ωB97M-V//ωB97X-D3(BJ) predicts that dissociative electron ionisation of an isolated SnF3Br molecule into SnF2Br⁺, atomic fluorine and 2 outgoing electrons (remark: not checked against measurements) has a thermodynamic energy threshold E_thr at 0 K of 13.84 eV. r²SCAN-D4//ωB97X-D3(BJ) predicts that the gas-phase dissociative electron attachment e⁻ + MoO2Cl → MoO2 + Cl⁻ (remark: not checked against measurements) has a thermodynamic energy threshold E_thr at 0 K of 1.06 eV. PBE0-D3(BJ)//ωB97X-D3(BJ) gives the gas-phase dissociative ionization e⁻ + HfCl2(NMe2) → HfCl(NMe2)⁺ + Cl + 2 e⁻ (remark: not checked against measurements) a thermodynamic energy threshold E_thr at 0 K of 11.70 eV. PBE0-D3(BJ)//ωB97X-D3(BJ) predicts that the gas-phase ion-pair formation e⁻ + ZnMe(CH2Ph) → ZnMe⁻ + CH2Ph⁺ + e⁻ (remark: not checked against measurements) has a thermodynamic energy threshold E_thr at 0 K of 9.02 eV. CCSD(T)//ωB97X-D3(BJ) predicts that the gas-phase dissociative electron attachment e⁻ + ScH(OMe)2 → ScH(OMe)⁻ + OCH3 (remark: not checked against measurements; spin-contaminated) has a thermodynamic energy threshold E_thr at 0 K of 4.50 eV. r²SCAN-D4//ωB97X-D3(BJ) gives the electron-induced heterolytic cleavage BrF4 → BrF3⁺ + F⁻ in the gas phase (remark: not checked against measurements) a thermodynamic energy threshold E_thr at 0 K of 10.03 eV. ωB97M-V//ωB97X-D3(BJ) predicts that the gas-phase dissociative ionization e⁻ + Si(NMe2)3(OiPr) → Si(NMe2)3 + OiPr⁺ (rearranged) + 2 e⁻ (remark: not checked against measurements) has a thermodynamic energy threshold E_thr at 0 K of 10.91 eV. r²SCAN-D4//ωB97X-D3(BJ) predicts that the gas-phase dissociative ionization e⁻ + EtPO3H2 → CH3CH2PO2OH⁺ (rearranged) + H + 2 e⁻ (parent molecule: ethylphosphonic acid) (remark: not checked against measurements) has a thermodynamic energy threshold E_thr at 0 K of 12.10 eV. r²SCAN-D4//ωB97X-D3(BJ) gives the gas-phase dissociative electron attachment e⁻ + ZrCl3(Me-amd) → ZrCl2(Me-amd)⁻ + Cl (Me-amd: N,N'-dimethylacetamidinato) (remark: not checked against measurements; a ground state's spin is unsure) a thermodynamic energy threshold E_thr at 0 K of 4.27 eV. PBE0-D3(BJ)//ωB97X-D3(BJ) gives the gas-phase dissociative electron attachment e⁻ + ZnMe(iBu) → ZnMe⁻ + iBu (remark: not checked against measurements) a thermodynamic energy threshold E_thr at 0 K of 2.10 eV. PBE0-D3(BJ)//ωB97X-D3(BJ) gives the gas-phase dissociative ionization e⁻ + SnH3(OiPr) → SnH2(OiPr) + H⁺ + 2 e⁻ (remark: not checked against measurements) a thermodynamic energy threshold E_thr at 0 K of 16.62 eV. ωB97M-V//ωB97X-D3(BJ) predicts that the gas-phase dissociative electron attachment e⁻ + Mo(NtBu)2H2 → Mo(NtBu)H2⁻ + NtBu (remark: not checked against measurements; the double hybrid and the other functionals disagree) has a thermodynamic energy threshold E_thr at 0 K of 3.80 eV. PBE0-D3(BJ)//ωB97X-D3(BJ) predicts that the fragmentation of gaseous TiCl(NH2) into TiCl and NH2⁻ upon electron capture (remark: not checked against measurements) has a thermodynamic energy threshold E_thr at 0 K of 3.38 eV. PBE0-D3(BJ)//ωB97X-D3(BJ) predicts that the gas-phase dissociative electron attachment e⁻ + AsOI → AsO⁻ + I (remark: not checked against measurements) has a thermodynamic energy threshold E_thr at 0 K of 0.87 eV. CCSD(T)//ωB97X-D3(BJ) predicts that the gas-phase dissociative ionization e⁻ + TaMeCl → TaMe⁺ + Cl + 2 e⁻ (remark: not checked against measurements; a ground state's spin is unsure) has a thermodynamic energy threshold E_thr at 0 K of 11.71 eV. PBE0-D3(BJ)//ωB97X-D3(BJ) gives the gas-phase dissociative ionization e⁻ + SiEtF → SiF⁺ + C2H5 + 2 e⁻ (remark: not checked against measurements) a thermodynamic energy threshold E_thr at 0 K of 10.43 eV. r²SCAN-D4//ωB97X-D3(BJ) predicts that the gas-phase electron-impact dissociative ionization Cu(CO) + e⁻ → Cu⁺ + CO + 2e⁻ (remark: not checked against measurements) has a thermodynamic energy threshold E_thr at 0 K of 9.22 eV. PBE0-D3(BJ)//ωB97X-D3(BJ) predicts that dissociative electron ionisation of an isolated CHF2CF2CH2F molecule into CHF2CFCH2F⁺, atomic fluorine and 2 outgoing electrons (parent molecule: 1,1,2,2,3-pentafluoropropane) has a thermodynamic energy threshold E_thr at 0 K of 13.57 eV. CCSD(T)//ωB97X-D3(BJ) gives dissociative electron attachment to gas-phase TiHCl yielding TiH⁻ + Cl (remark: not checked against measurements) a thermodynamic energy threshold E_thr at 0 K of 4.18 eV. r²SCAN-D4//ωB97X-D3(BJ) gives the electron-induced heterolytic cleavage CCl2BrI → CCl2Br⁺ + I⁻ in the gas phase (remark: not checked against measurements) a thermodynamic energy threshold E_thr at 0 K of 6.37 eV. PBE0-D3(BJ)//ωB97X-D3(BJ) predicts that the gas-phase ion-pair formation e⁻ + AlH2(nPr) → AlH2⁻ + nPr⁺ (rearranged) + e⁻ (remark: not checked against measurements) has a thermodynamic energy threshold E_thr at 0 K of 9.31 eV. ωB97M-V//ωB97X-D3(BJ) predicts that the gas-phase dissociative electron attachment e⁻ + MoCl4(NCMe) → MoCl3(NCMe) + Cl⁻ (NCMe: acetonitrile) (remark: not checked against measurements) has a thermodynamic energy threshold E_thr at 0 K of -0.23 eV. PBE0-D3(BJ)//ωB97X-D3(BJ) gives the electron-induced heterolytic cleavage TeO3 → TeO2⁺ + O⁻ in the gas phase (remark: not checked against measurements) a thermodynamic energy threshold E_thr at 0 K of 11.05 eV. PBE0-D3(BJ)//ωB97X-D3(BJ) gives the gas-phase dissociative ionization e⁻ + GaMe2Et → GaMe2⁺ + C2H5 + 2 e⁻ (remark: not checked against measurements) a thermodynamic energy threshold E_thr at 0 K of 8.79 eV.